PBEsol+SOC predicts that TiTaCr4 [F-43m] has an electronic DOS in a window of about ±0.2 eV centered on the Fermi energy of 0.653 states/eV per atom.

OFR2 predicts that RhPdNi₂Ge₂ [P4mm] (-0.75% [100] uniaxial strain) has an electronic DOS in a window of about ±0.2 eV centered on the Fermi energy of 0.399 states/eV per atom.

LDA predicts that Pd₄In₃Sn₃ [P3m1] (remark: doubtful) has an electronic DOS in a window of about ±0.2 eV centered on the Fermi energy of 0.362 states/eV per atom.

HSE06 predicts that Ag₃BiSe₄ [I-42m] has an electronic DOS in a window of about ±0.2 eV centered on the Fermi energy of 0.206 states/eV per atom.

PBEsol gives CoNi2Li [P4/mmm] an electronic DOS in a window of about ±0.2 eV centered on the Fermi energy of 0.787 states/eV per atom, an avg. Fermi velocity vF of 3.197 10⁵ m/s, a spin polarization around the Fermi energy of -56.33 %, a G_VRH of 64.57 GPa, an E_Hill of 162.3 GPa and a C11 of 265.2 GPa.

SCAN gives silicon telluride [P-31m] (strained +2.25% in shear between [1-100] and [11-20]) an electronic DOS in a window of about ±0.2 eV centered on the Fermi energy of 0.347 states/eV per atom.

WC predicts that ScNbCo₄ [F-43m] has an electronic DOS in a window of about ±0.2 eV centered on the Fermi energy of 1.303 states/eV per atom.

PBEsol+SOC gives Hf₄B₂GeZn [P-6m2] an electronic DOS in a window of about ±0.2 eV centered on the Fermi energy of 0.595 states/eV per atom.

HSE06 predicts that titanium monosilicide [Cmmm] (ε = +1.5% along [001], all other strain components zero) has an electronic DOS in a window of about ±0.2 eV centered on the Fermi energy of 0.400 states/eV per atom, an avg. Fermi velocity vF of 5.355 10⁵ m/s, a strain energy of 2.665 meV atom⁻¹ and a tension-positive uniaxial stress of 3.803 GPa.

vdW-DF2 predicts that Ni₃Co₄Pt₃ [P3m1] has an electronic DOS in a window of about ±0.2 eV centered on the Fermi energy of 1.374 states/eV per atom, a spin polarization around the Fermi energy of -71.94 % and a highest spin moment of any atom of 1.896 μ_B.

PBEsol gives AgZnTe₂ [I-42d] an electronic DOS in a window of about ±0.2 eV centered on the Fermi energy of 0.625 states/eV per atom.

mBEEF predicts that CsCl-type NiHf has an electronic DOS in a window of about ±0.2 eV centered on the Fermi energy of 0.810 states/eV per atom and an avg. Fermi velocity vF of 5.142 10⁵ m/s.

AM05 predicts that Pt₂Si₃ [P6₃/mmc] (under 12 GPa) has an electronic DOS in a window of about ±0.2 eV centered on the Fermi energy of 0.253 states/eV per atom.

BEEF-vdW gives Sc4ZrZn5 [P4/mmm] an electronic DOS in a window of about ±0.2 eV centered on the Fermi energy of 0.974 states/eV per atom.

TM gives Cu₄Sn [R-3m] an electronic DOS in a window of about ±0.2 eV centered on the Fermi energy of 0.292 states/eV per atom.

PBEsol predicts that In₃GaAs₄ [R-3m] has an electronic DOS in a window of about ±0.2 eV centered on the Fermi energy of 0.501 states/eV per atom.

LDA predicts that GaGeBi₂ [Fm-3m] (remark: doubtful) has an electronic DOS in a window of about ±0.2 eV centered on the Fermi energy of 0.600 states/eV per atom and an avg. Fermi velocity vF of 9.826 10⁵ m/s.

OFR2 gives CdPbPSb [I2₁2₁2₁] an electronic DOS in a window of about ±0.2 eV centered on the Fermi energy of 0.095 states/eV per atom.

optPBE-vdW predicts that MnPt₇ [Cmmm] has an electronic DOS in a window of about ±0.2 eV centered on the Fermi energy of 1.206 states/eV per atom, a spin polarization around the Fermi energy of 21.07 % and a highest spin moment of any atom of 3.623 μ_B.

WC predicts that InAu₂Sb [P4/mmm] has an electronic DOS in a window of about ±0.2 eV centered on the Fermi energy of 0.405 states/eV per atom and an avg. Fermi velocity vF of 10.50 10⁵ m/s.

v2-sregTM predicts that high-temperature cubic Ni₃Sn (under 4 GPa) has an electronic DOS in a window of about ±0.2 eV centered on the Fermi energy of 0.682 states/eV per atom and an avg. Fermi velocity vF of 4.767 10⁵ m/s.

BEEF-vdW gives La3LuBiSb3 [Amm2] (+0.75% biaxial strain in the (001) plane) an electronic DOS in a window of about ±0.2 eV centered on the Fermi energy of 0.121 states/eV per atom.

r2SCAN+rVV10 gives Li₇Cu [Fmmm] an electronic DOS in a window of about ±0.2 eV centered on the Fermi energy of 0.410 states/eV per atom.

HSE06 predicts that MgNbNi₂ [Fm-3m] has an electronic DOS in a window of about ±0.2 eV centered on the Fermi energy of 0.779 states/eV per atom, an avg. Fermi velocity vF of 3.656 10⁵ m/s, a G_VRH of 51.32 GPa, an E_Hill of 138.9 GPa, a C11 of 208.9 GPa and a C12 of 132.6 GPa.